GeSi5N8 [Pm, monoclinic], -3% biaxial strain in the (001) plane by PET-MAD-S 1.6 (machine-learned potential) -> E_strain 27.83 meV atom⁻¹, mean in-plane stress (negative in compression) -14.45 GPa
aluminum nitride, -0.5% biaxial strain in the (0001) plane by r2SCAN+D3(BJ) -> E_strain 0.955 meV atom⁻¹, mean in-plane stress (negative in compression) -2.522 GPa
C3Si2 [R3m, rhombohedral], -2% biaxial strain in the (11-20) plane by MACE-MPA-0 (machine-learned potential) -> E_strain 12.02 meV atom⁻¹, mean in-plane stress (negative in compression) -10.11 GPa
Sn2In3CuAg2 [Pm, monoclinic], +0.75% shear strain between [010] and [100] by PET-OMAD-S (machine-learned potential) -> E_strain 0.067 meV atom⁻¹, shear component of the stress tensor 0.119 GPa
CoNiSi2 [Pmn21], -1.5% biaxial strain in the (100) plane by GFN1-xTB (tight binding) -> E_strain 3.330 meV atom⁻¹, mean in-plane stress (negative in compression) -2.328 GPa
Ruddlesden-Popper Ba2SnO4 [I4/mmm], -1.5% biaxial strain in the (001) plane by rigid-ion Morse (force field) -> E_strain 5.235 meV atom⁻¹, mean in-plane stress (negative in compression) -3.549 GPa
SnMg2SiO6 [R3, rhombohedral], -3% uniaxial strain along [0001] by rigid-ion Morse (force field) -> E_strain 6.744 meV atom⁻¹, uniaxial stress (tension positive) -7.009 GPa
SnMgGe2Sb4 [Cm, monoclinic], +3% uniaxial strain along [010], other dimensions held by LDA (remark: doubtful) -> E_strain 7.230 meV atom⁻¹
Zn4CdMg3O8 [Pm, monoclinic], +1.5% biaxial strain in the (001) plane by PBE -> E_strain 3.066 meV atom⁻¹, mean in-plane stress (negative in compression) 2.568 GPa
Ba2SrTi3O9 [Pmm2], +3% shear strain between [100] and [001] by SevenNet-0 (machine-learned potential) (remark: doubtful: the cells may differ in a second way, such as a distortion that only some of them made, so their differences needn't come from the stated change) -> E_strain 2.511 meV atom⁻¹, shear component of the stress tensor 2.245 GPa
AlGaPSb [R3m, rhombohedral], +3% biaxial strain in the (10-10) plane, other dimensions held by PBE -> E_strain 19.79 meV atom⁻¹, mean in-plane stress (negative in compression) 3.818 GPa
Fe3OsB4 [Pm, monoclinic], +2% biaxial strain in the (001) plane by PET-OMat-S (machine-learned potential) -> E_strain 7.168 meV atom⁻¹, mean in-plane stress (negative in compression) 6.616 GPa